First-principles data

Q: What does vdW-DF-cx give for Li<sub>2</sub>MgGa (space group Fm-3m)?
A: The atomic volume is 17.0 Å^3/atom.

Task: estimate the r²SCAN+D3(BJ) result for Sr<sub>2</sub>AsPS<sub>6</sub> (space group R3).
Answer: elastic constant C<sub>13</sub> 8.81 GPa, elastic constant C<sub>33</sub> 25.08 GPa, elastic constant C<sub>44</sub> 2.17 GPa and ν<sub>VRH</sub> 0.371

Task: estimate the PET-OMat-S+D3(BJ) (machine-learned potential) result for Li<sub>4</sub>CaP<sub>2</sub> (space group R-3m).
Answer: arithmetic mean of the Voigt and Reuss shear moduli 46.59 GPa, VRH-averaged elastic modulus E 106.7 GPa, elastic constant C<sub>11</sub> 125.9 GPa, elastic constant C<sub>12</sub> 18.44 GPa, elastic constant C<sub>13</sub> 14.55 GPa and elastic constant C<sub>33</sub> 106.2 GPa

Q: What does MACE-MPA-0 (machine-learned potential) give for NbPt (space group Amm2) (remark: without LO-TO splitting)?
A: The maximum zone-center phonon frequency (no LO-TO splitting) is 162 cm⁻¹.

Task: estimate the optB88-vdW result for Na<sub>2</sub>BeS<sub>2</sub> (space group Ibam).
Answer: conduction-band effective mass 0.31 m_0

Task: estimate the PET-OMAD-S (machine-learned potential) result for TaV<sub>2</sub>Ga (space group P4/mmm).
Answer: lowest optical-branch frequency at the BZ center (negative for an imaginary mode) 154.4 cm⁻¹

Q: What does DFT (r2SCAN) give for YGaCO (space group R-3m) (-1.5% strain applied along the [1-100] axis)?
A: The atomic volume is 13.5 Å^3/atom.

Q: What does HSE12s give for pyrite-type SiP2 (space group Pa-3)?
A: The calculated energy gap is 0.00 eV.
Experiment gives SiP2 (phase not stated) a band gap of 2.0 eV.